Simulation summary

Crystal	Symmetry	System	Method	Remark	Result
fluorinated rutile GeO₂(110) with 5.6 terminal and 5.6 bridging F per nm²	-	etch step *GeF + *O + HF(g) + HF(g) → *GeF-F + *O-H + HF(g) (HF splitting its H-F bond over GeF and O, with a second HF as the proton's relay), 1.07 nm² slab model	HSE06-D3(BJ)//r²SCAN+rVV10	not checked against measurements; sensitive to the slab's thickness	co-adsorption energy of the two reactant molecules (negative if bound) -0.64 eV
initially bare amorphous HfO2, then modified (added HBr: 5.0 per nm²)	-	recoil ejection of H2O from the surface, kick along the outward normal to the group H2O as a whole, which has 1 O-Hf bond to the surface and whose O lies 3.60 Å below the highest atom, 1.19 nm² cell at 0 K, one trajectory after a recoil of 4.162 eV	r²SCAN molecular dynamics	may be off, as the trajectory didn't conserve energy well; a learned potential made the glass	force pulling the H₂O fragment back toward the surface at 8.03 fs 1.81 eV/Å; force pulling the H₂O fragment back toward the surface at 17.26 fs 2.89 eV/Å; force pulling the H₂O fragment back toward the surface at 28.34 fs 2.03 eV/Å; force pulling the H₂O fragment back toward the surface at 46.98 fs 1.71 eV/Å; force pulling the H₂O fragment back toward the surface at 93.32 fs -0.57 eV/Å; force pulling the H₂O fragment back toward the surface at 120.32 fs 0.15 eV/Å
AlN(0001) with 75% OH and 25% H₂O on the top-layer Al sites	-	Al atom (bonded to 3 Cl, and to 3 O of the surface) of intact adsorbed AlCl3, coverage 1.00 × 10¹⁴ cm⁻²	HSE06 ΔSCF on r²SCAN+rVV10 geometries	its lab check passed, but had no case like this; the slab has an unscreened polarization field; the surface is metastable, as it has a lower form; the slab's own field lowers the top's lines by roughly 0.55 eV against the substrate's; its calibration, in a metal, may not carry over; a bond of the surface opens	Al 2p3/2 binding energy (referenced to the vacuum level of the adsorbate-free surface, calibrated to one measured line) 79.27 eV
N₂O* → NO* + N* on Rh(111) with 2.5 Me-amd per nm²	-	1.57 nm² cell, Me-amd: N,N'-dimethylacetamidinate	r²SCAN+rVV10//rev-vdW-DF2	not checked against measurements; the slab's lower magnetic state isn't used	reaction energy with each species adsorbed separately -2.00 eV
β-gallium(III) oxide	-	Ca_Ga-N_O pair, charge +3, at a 6-fold site of Ga and a 3-fold site of O, C1 symmetry, local vibrational mode: the 2nd highest of 2, an asymmetric O-N-O stretch	DFT-r2SCAN	-	fraction of the mode's kinetic energy localized on the defect's N atom 0.61; fractional contribution to the kinetic energy of the mode from one oxygen atom located 1.37 Å from the defect nitrogen 0.18; fractional contribution to the kinetic energy of the mode from one oxygen atom located 1.35 Å from the defect nitrogen 0.12
amorphous Ga-Zn-O with Ga:Zn = 5:1	-	O atom (bonded to 3 Ga; 3.14 Å from the defect) at interstitial H (charge +1; as a hydroxyl; nearest metals Ga at 2.3 Å, Ga at 2.8 Å, Ga at 2.9 Å, Zn at 2.9 Å and Ga at 3.1 Å)	DFT-r2SCAN	not checked against measurements; a learned potential made the glass; without the cell's charged background, about 0.2 eV higher per unit of positive charge; with the core hole its sign may differ	initial-state chemical shift of the O 1s binding energy from its mean in the defect-free film 0.12 eV; O 1s binding energy shift in the initial-state approximation, relative to the same atom without the defect 0.00 eV
bilayer of GaSe-type Ga2SSe (Se-Ga-Ga-S from the bottom) on GaSe in AbbA CbbC stacking	-	sites labeled bottom to top, uppercase for anions and lowercase for cations, strained to the same lattice parameter	rev-vdW-DF2 with spin-orbit coupling	not checked against measurements	valence band edge Ev relative to the upper vacuum level (at fractional position 0.17 along the line from Γ to K) -5.948 eV; VBM weight on layer 1 from the bottom 47 %; VBM weight on layer 2 from the bottom 53 %; E_CBM(Γ) − E_vac (top side) -4.508 eV; layer 1 contribution to the CBM (layers counted from the bottom) 31 %; layer 2 contribution to the CBM (layers counted from the bottom) 69 %
entrance-channel complex of the gas-phase TaH₃Br₂ + AlH₃ → TaH₄Br + AlH₂Br exchange reaction	-	spin multiplicity 1	ωB97X-D3(BJ)	-	Al–Br separation for the bond created by the reaction 4.40 Å; Mayer bond order (MBO) of the Al–Br bond created during the reaction 0.00
clean Pd(111) surface	-	O atom (in C5O5W; bonded to C; O-C 1.16 Å; one of 4 alike) of reacted W(CO)6 (split into C5O5W (on Pd) and CO (on Pd)), coverage 0.95 × 10¹⁴ cm⁻²	r²SCAN ΔSCF on r²SCAN+rVV10 geometries	its lab check passed, but had no case like this; other products may be lower	BE(O 1s) relative to the Fermi edge with single-line experimental calibration 531.20 eV
α-Al2O3	R-3c	interstitial Ta, net spin 1 μB at charge +2 and 2 μB at charge +1	DFT-r2SCAN	one charge is never the lowest (negative U)	mass-weighted lattice relaxation ΔQ between the +2 and +1 charge states 0.94 amu^½ Å; largest atom displacement on changing charge state, +2/+1 0.08 Å
glassy SnO₂	-	one H2O molecule, static structure, most stable location in one simulation box, center-to-nearest-atom distance in undisturbed glass: 2.3 Å, shortest contact: H···O 1.38 Å	r²SCAN+rVV10	a learned potential made the glass; for the intact gas, which may also react with the glass	7th highest harmonic frequency of the guest (host atoms fixed) 430 cm-1; 8th highest harmonic frequency of the guest (host atoms fixed) 370 cm-1; 9th highest harmonic frequency of the guest (host atoms fixed) 300 cm-1
isolated slab with 5 metal-atom layers built from bulk antipolar Pbca ZrO₂ in the (211) orientation	-	Miller indices referred to a 10.1 × 5.3 × 5.1 Å cell, NH substituted for O, 4 per 91 Å² surface cell on each side	r²SCAN+rVV10	not checked against measurements	mean d(M–O_2c) at the surface 2.00 Å; mean net Bader charge of surface O coordinated to 2 metal atoms -1.27 e; mean d(M–O_3c) at the surface 2.16 Å; mean net Bader charge of surface O coordinated to 3 metal atoms -1.35 e; mean d(M–O_4c) at the surface 2.19 Å; mean net Bader charge of surface O coordinated to 4 metal atoms -1.35 e
amorphous In-Zn oxide (In:Zn = 1:3)	-	O atom (bonded to 1 In and 3 Zn; 3.63 Å from the defect) at interstitial H (charge +1; as a hydroxyl; nearest metals Zn at 2.3 Å, Zn at 2.4 Å, Zn at 2.5 Å, Zn at 2.8 Å and In at 3.3 Å)	LAK on r²SCAN geometries	such values missed their lab check; a learned potential made the glass; includes a lasting rearrangement of the glass	¹⁷O NMR quadrupolar coupling parameter C_Q -0.97 MHz
reaction Ru(acac)3* → Ru(CH3C(O)CC(CH3)O)(acac)2* + H* on Al-terminated RuAl(100) precovered with 22.3 Ru per nm²	-	1.61 nm² cell, acac: acetylacetonate	harmonic transition-state theory on RPBE//rev-vdW-DF2	the search may have missed a lower arrangement of the layer; may be too fast, as any rise to the separated fragments isn't counted	log₁₀ of the forward rate constant kf (s⁻¹) at 200 °C 3.3; log₁₀ of the forward rate constant kf (s⁻¹) at 300 °C 5.1; log₁₀ of the forward rate constant kf (s⁻¹) at 400 °C 6.4; log10 of the fraction of gas-phase collisions with the surface that lead to reaction at 300 °C 0.0
gaseous Sb(OH)(OiPr)2	-	name: hydroxodiisopropoxoantimony	ωB97M-V without VV10//ωB97X-D3(BJ)	not checked against measurements	static electronic polarizability (αxx + αyy + αzz)/3 18.8 Å3
bixbyite indium(III) oxide	Ia3̄	N_O-V_O pair, μ_tot(q = +3) = 0 μB, μ_tot(q = +2) = 1 μB, q = +2 in a metastable atomic configuration	HISS	one charge is never the lowest (negative U); the pair isn't bound at some charges; this method missed its lab check	charge-state transition level (+2/+3) referenced to the VBM 3.09 eV; charge-state transition level (+2/+3) under the CBM 0.45 eV